GGA-PBEsol gives the point defect Va_Cl⁰ (6-fold site) in IrNaRb₂Cl₆ (I4/m, #87) (supercell size: 30 atoms) a net spin magnetization integrated over the cell of 1.001 Bohr magnetons and a maximum local spin moment of 0.607 Bohr magnetons. r²SCAN+D3(BJ) predicts that the point defect Liᵢ⁰ in Zr₂Hf₂S₅Se₃ (P3m1, #156) (supercell size: 36 atoms) (remark: doubtful) has a net spin magnetization integrated over the cell of 0.199 Bohr magnetons and a maximum local spin moment of 0.026 Bohr magnetons. PBEsol+SOC predicts that the point defect Va_Bi⁰ in BiCd₂YO₆ (R3, #146) (supercell size: 40 atoms) has a net spin magnetization integrated over the cell of 4.998 Bohr magnetons, a maximum local spin moment of 0.610 Bohr magnetons and a maximum magnitude of the site-projected orbital moment of 0.017 Bohr magnetons. r²SCAN gives the point defect Mn_Ru in RuLa₄Mg (F4̄3m, #216) (1 out of 4) (remark: doubtful: the moment doesn't fit the electron count, so bands are partly filled on this k-mesh) a net spin magnetization integrated over the cell of 1.775 Bohr magnetons and a maximum local spin moment of 3.880 Bohr magnetons. HSE predicts that the point defect Hf_Fe in FeGe₂ (I4/mcm, #140) (1 out of 8) (remark: doubtful) has a net spin magnetization integrated over the cell of 14.02 Bohr magnetons. TASK predicts that Sb substituting for Cd in Mg2CdZnSe4 (P3m1) (1 in 4) has a net spin magnetization integrated over the cell of 1.011 Bohr magnetons and a maximum local spin moment of 0.351 Bohr magnetons. r²SCAN predicts that the point defect Mg_Li (site 3 of 4) in CuLi₄Cl₅ (R3m, #160) (1 out of 16) (remark: doubtful: the moment doesn't fit the electron count, so bands are partly filled on this k-mesh) has a net spin magnetization integrated over the cell of 0.556 Bohr magnetons and a maximum local spin moment of 0.038 Bohr magnetons. PBEsol+U predicts that the point defect P_O (site 4 of 4) in VTiO₄ (P2₁/m, #11) (1 out of 16) has a net spin magnetization integrated over the cell of 3.001 Bohr magnetons and a maximum local spin moment of 1.024 Bohr magnetons. GGA-PBEsol predicts that the point defect Rh_Sr (4-fold site) in HfSrO₃ (Cmcm, #63) (1 out of 8) has a net spin magnetization integrated over the cell of 3 Bohr magnetons and a maximum local spin moment of 2.040 Bohr magnetons. HSE predicts that the point defect Va_In⁰ (site 1 of 2) in Al₃Ga₂In₂Sb₇ (P1, #1) (supercell size: 28 atoms) (remark: doubtful) has a net spin magnetization integrated over the cell of 0.500 Bohr magnetons and a maximum local spin moment of 0.225 Bohr magnetons. r²SCAN gives the point defect Fᵢ⁰ in FeCrTl₂F₆ (I4/mmm, #139) (supercell size: 30 atoms) a net spin magnetization integrated over the cell of 23 Bohr magnetons and a maximum local spin moment of 3.718 Bohr magnetons. GGA-PBEsol gives the point defect Te_Br in CuLi₄NBr₂ (Immm, #71) (1 out of 10) a net spin magnetization integrated over the cell of 1 Bohr magnetons and a maximum local spin moment of 0.110 Bohr magnetons.